Simulation summary

Na2HgS2 [P21/c]
functional: r²SCAN+rVV10
shear modulus μ: 12 GPa
elastic modulus (E): 33 GPa

Ni₂TlSbO₆ [R3, No. 146]
functional: r²SCAN+U
shear modulus μ: 67 GPa
elastic modulus (E): 177 GPa

iridarsenite (iridium diarsenide)
functional: r2SCAN
shear modulus μ: 111 GPa
elastic modulus (E): 273 GPa

AuSb [Fm3̄m, No. 225]
functional: r²SCAN+rVV10
shear modulus μ: 25 GPa
elastic modulus (E): 68 GPa

SnGe2O6 [C2/c]
functional: r2SCAN
shear modulus μ: 50 GPa
elastic modulus (E): 124 GPa

ordered Hf₀.₅Zr₀.₅Ge₂ [Amm2, No. 38]
functional: r2SCAN
shear modulus μ: 78 GPa
elastic modulus (E): 191 GPa

Zn2MnTa2O8 [C2/c]
functional: r²SCAN+U
shear modulus μ: 52 GPa
elastic modulus (E): 140 GPa

Cu₆Pd₁₂Te [R3̄, No. 148]
functional: r2SCAN
shear modulus μ: 39 GPa
elastic modulus (E): 109 GPa

NiSbSe [P2₁3, No. 198]
functional: r²SCAN+rVV10
shear modulus μ: 56 GPa
elastic modulus (E): 142 GPa

Al₂Ru₃B₂ [Cmmm, No. 65]
functional: r2SCAN
shear modulus μ: 116 GPa
elastic modulus (E): 303 GPa

Th₅Ge₄S [I4/m, No. 87]
functional: r2SCAN
shear modulus μ: 52 GPa
elastic modulus (E): 132 GPa

Zr₃SiO₈ [I4̄2m, No. 121]
functional: r²SCAN+rVV10
shear modulus μ: 46 GPa
elastic modulus (E): 129 GPa

Al₉Co₃Y₂ [Cmcm, No. 63]
functional: r2SCAN
shear modulus μ: 85 GPa
elastic modulus (E): 206 GPa

Pd₄ScCa₃ [Pmmm, No. 47]
functional: r2SCAN
shear modulus μ: 28 GPa
elastic modulus (E): 73 GPa

AgAsSe [Pnma]
functional: r2SCAN
shear modulus μ: 11 GPa
elastic modulus (E): 30 GPa

Fe7Ti3O15 [P-1]
functional: r²SCAN+U
shear modulus μ: 73 GPa
elastic modulus (E): 195 GPa